A neutral Ce vacancy in CeMgNi4 (space group F-43m) (Ce-rich) was studied in r2SCAN meta-GGA (remark: ends as Mg on Ce's site beside a vacancy of Mg), where its energy of formation equals 2.22 eV.
Within r2SCAN with HSE06 band edges, the point defect P(S) in rock-salt calcium sulfide is found to have an emission bandwidth at 300 K for electron capture by a center of charge 0 of 0.41 eV.
The Va(O)-N(O) complex in alpha-alumina was studied in PBE0, where its binding energy Eb (positive = bound) for (N(O)-Va(O))^{4+} formed from N(O)^{2+} + Va(O)^{2+} equals -0.21 eV, its binding energy Eb (positive = bound) for (N(O)-Va(O))^{3+} formed from N(O)^{+} + Va(O)^{2+} equals 0.18 eV, its binding energy Eb (positive = bound) for (N(O)-Va(O))^{2+} formed from N(O)^{0} + Va(O)^{2+} equals 0.43 eV, its binding energy Eb (positive = bound) for (N(O)-Va(O))^{+} formed from N(O)^{-} + Va(O)^{2+} equals 1.47 eV, its binding energy Eb (positive = bound) for (N(O)-Va(O))^{0} formed from N(O)^{-} + Va(O)^{+} equals 0.84 eV and its binding energy Eb (positive = bound) for (N(O)-Va(O))^{-} formed from N(O)^{-} + Va(O)^{0} equals 0.24 eV.
Cl on O's site in PbUO4 (space group Pbcm) (site 8e at 0.3 0.09 0.58) was studied in r2SCAN with HSE06 band edges, where its unpaired electron count at charge +1 equals 0.00 and its unpaired electron count at charge 0 equals 1.
Within r2SCAN+rVV10 with HSE06 band edges, F on Te's site in Mg3CdTe4 (space group P-43m) (in the growth that favours it most) is found to have a formation energy ΔEf with the Fermi level at the center of the bandgap of 1.83 eV.
The point defect Mn(Ga) in CdGa4Sb4Se (space group R3m, no. 160) (at (0, 0, 0.4), Wyckoff 3a) was studied in r2SCAN+rVV10 with HSE06 band edges (remark: further charges may be stable), where its unpaired electron count at charge -1 equals 5.
Within r2SCAN+rVV10, BaGe2As2 (space group P42mc, no. 105) is found to have an energy above the convex hull of 0.0 meV per atom, an atomisation energy per atom of 3.93 eV per atom and a mass per unit volume of 5.43 g/cm³. When it is measured, the density is 5.37 g/cm³ (single crystal, measured density).
A dilute Si solute in ZrCu4Ag (space group F-43m) was studied in r2SCAN meta-GGA (remark: it replaces Cu), where its solution energy at the solubility limit equals 0.32 eV and its volume change equals 0.3 Å³ per solute atom.
The neutral point defect Va(S) in Ba2HfS4 (space group I4/mmm, no. 139) (lattice site 4e, (x, y, z) = (0, 0, 0.16), at the S-rich chemical potential) was studied in r2SCAN+rVV10, where its energy of formation with atoms fixed at their unrelaxed positions equals 4.16 eV and its change in total magnetic moment equals 0.0 μ_B.
Within r2SCAN meta-GGA, a neutral Th vacancy in ThAgIn (space group P63/mmc) (Th-rich) is found to have an energy of formation with atoms fixed at their unrelaxed positions of 2.16 eV.
Within r2SCAN meta-GGA, a (0001) slab of TiTaGeC (space group P63mc, no. 186) (Ge-terminated, with Ta beneath and, on the other side, Ti-terminated, with C beneath) is found to have an average surface formation energy of 2.27 J/m^2 and a mean surface stress (fxx + fyy)/2 (tension positive) of 2.3 N/m.
The point defect F(S) in ZnBe2S3 (space group Fdd2, no. 43) (crystallographic site 16b, atomic coordinates (0.02, 0.42, 0.62)) was studied in HSE06 hybrid DFT, where its (+/-) CTL above the VBM equals 2.75 eV and its (+/-) CTL below the CBM equals 1.35 eV.
Cu on Zn's site in ZnCN2 (space group I-42d) was studied in r2SCAN with HSE06 band edges, where its (+/0) CTL above the VBM equals 0.58 eV, its (+/0) CTL below the CBM equals 4.32 eV, its (0/-) CTL above the VBM equals 2.21 eV and its (0/-) CTL below the CBM equals 2.68 eV.
As vacancy in Zn2Si2As3P (space group C2) (site 4c at 0.25 0.76 0.26, in the growth that favours it most) was studied in r2SCAN with HSE06 band edges, where its formation energy ΔEf with the Fermi level at the center of the bandgap equals 2.36 eV.
Within r2SCAN meta-GGA, the (110) surface of ScB4 (space group P4/mbm) (ending in Sc2B2 over B) is found to have a work function Φ of 3.34 eV.
A (010) slab of Cd(NH3)2B6O10N2H6 (space group Fdd2, no. 43) (H-terminated, with N beneath) was studied in r2SCAN+rVV10, where its mean of the two principal surface stresses (tension positive) equals 0.1 N/m.